Simulation summary

Calculations on MgCdSe2 (Pmc21) with r2SCAN and r2SCAN+rVV10 yield an electronic permittivity of 5.12, an ionic permittivity of 2.82, a refractive index of 2.26, a birefringence of 0.020, a reflectance below the gap of 0.150 and an electronic polarisability of 15.0 Å³ per formula unit.